Simulation summary

PBEsol predicts that ordered Al0.625In0.125Ga0.25P0.25As0.75 (Pm) has a mean distance from In to its 4 nearest neighbours of 2.583 Å and a mean distance from Al to its 4 nearest neighbours of 2.435 Å.
RPBE gives a neutral O interstitial in Al2AsPO8 (I-4) (24-atom cell, from the pure elements) (remark: doubtful: it includes the strain energy of another functional's geometry) a formation energy of 2.12 eV.
rev-vdW-DF2 predicts that carbon at the phosphorus position in BP (boron monophosphide) (P63/mmc) (1/18 substitution) has a substitution energy of 1.42 eV.
PBE gives the (001) Au2Pd surface (I4/mmm) (12.1 Å thick film) (remark: doubtful: the k-mesh, or the interpolation on it, may be too coarse) a density of states within about 0.2 eV of the Fermi level of 0.433 states/eV per atom.
PBEsol predicts that Ni6Pt3Fe2Mn (Pmm2) has a formation energy of -0.17 eV/atom.
PBE predicts that La4PbSrO8 (Amm2) (remark: doubtful) has a mean electron effective mass of 1.82 m_e.
PBE gives a neutral oxygen monovacancy in schiavinatoite (BNbO4) (36 atoms/cell) a mean outward shift of the defect site's first shell of neighbours of 0.239 Å and a largest shift of a host atom of 0.242 Å.
PBEsol predicts that the (110) B2 RuTi surface (Pm-3m) (8.6 Å thick film) has a mean distance to the nearest neighbour of 2.578 Å, a distance between the film's outermost nuclei of 6.468 Å and a shortest distance between two atoms of 2.517 Å.
r²SCAN+rVV10 gives WMo2O9 (Cmmm) (remark: doubtful: the cell and its end members may not have kept one structure) an energy of mixing from WO3 and MoO3 in the P6/mmm structure of 0.964 meV/atom.
r²SCAN predicts that CdZn2Mg3O6 (Pm) has a density of 4.552 g/cm³, a mean distance to the nearest neighbour of 1.984 Å, a lattice constant a of 5.674 Å, a lattice constant b of 3.275 Å, a lattice constant c of 8.089 Å and a β of the conventional cell of 90.16 °.
PBE gives cadmium at the silver position (site 2 of 2) in Cu3Ag3N2 (P-4m2) (1/12 substitution) (remark: doubtful) a net spin moment of the cell of 0.088 μB and a largest spin moment on one atom of 0.010 μB.
r²SCAN predicts that the (11-20) wurtzite mercury(II) selenide surface (P63mc) (8.9 Å thick film) has a surface energy of 0.14 J/m2.
revTPSS gives a (110) film of AlAs (about 14 Å thick) an ionization energy of 5.40 eV.
LDA gives a neutral H vacancy (site 1 of 2) in α-LiH2N (I-4) (32-atom cell, from the pure elements) (remark: doubtful: it includes the strain energy of another functional's geometry) a formation energy of 2.89 eV.
PBE predicts that neutral aluminum on the zirconium site in D022 zirconium trialuminide (aluminum-rich, 36 atoms/cell) has a formation energy of 0.70 eV.
PBE gives the (110) surface of RuFe2Ni (P4/mmm) (8.4 Å film) a mean distance to the nearest neighbour of 2.463 Å, a distance between the film's outermost nuclei of 6.561 Å and a shortest distance between two atoms of 2.436 Å.